Q: What does PET-OMat-S (machine-learned potential) give for MnPt7 (space group I4/mmm)?
A: The shear modulus (Hill average) is 59.61 GPa, the Young's modulus (Hill average) is 162.2 GPa, the elastic constant C11 is 245.2 GPa, the elastic constant C12 is 174.7 GPa, the elastic constant C13 is 166.1 GPa and the elastic constant C33 is 237.4 GPa.

Task: estimate the PET-OMAD-S (machine-learned potential) result for BaCd$_2$ (space group P6/mmm, No. 191).
Answer: shear modulus (Hill average) 11.73 GPa, Young's modulus (Hill average) 30.83 GPa, Poisson's ratio (Hill average) 0.314, longitudinal speed of sound in a polycrystal 2.580 km/s, transverse speed of sound in a polycrystal 1.344 km/s and elastic Debye temperature 142.7 K

Q: What does SevenNet-0 (machine-learned potential) give for Fe$_3$Mn$_{13}$ (space group Amm2, No. 38)?
A: The shear modulus (Hill average) is 69.03 GPa, the Young's modulus (Hill average) is 190.5 GPa, the Poisson's ratio (Hill average) is 0.380, the longitudinal speed of sound in a polycrystal is 6.450 km/s, the transverse speed of sound in a polycrystal is 2.842 km/s and the elastic Debye temperature is 433.4 K.

Task: estimate the PBEsol result for BaCaCu$_4$O$_6$ (space group P2$_1$/m, No. 11) (cell parameters taken from CaPbCu$_4$O$_6$) (remark: doubtful: the k-mesh, or the interpolation on it, may be too coarse).
Answer: shear modulus (Hill average) 16.75 GPa and Young's modulus (Hill average) 46.51 GPa